Computed values

Substitutional Cl on the S site (site 2 of 3) in Cd$_3$HgS$_3$Te in Pmm2 (16.7% Cl) was studied in DFT-HSE06, where its calculated widest gap near the Fermi level equals 0.551 eV and its calculated gap between filled and empty levels equals 0.000 eV.
Within DFT-PBEsol, ZrTa5Ru6 in P2/m (remark: without LO-TO splitting) is found to have a highest zone-center phonon of 263 cm⁻¹.
Neutral Rh on the Au site in YRhAu$_2$ in P4/mmm (32-atom cell) was studied in DFT-PBEsol (remark: doubtful), where its density of states within about 0.4 eV of the Fermi level equals 0.282 states/eV per atom.
Within HSE03, MgCd$_2$SSe$_2$ (100) in Cmc2$_1$ (12.6 Å film) is found to have a calculated band gap of 2.68 eV.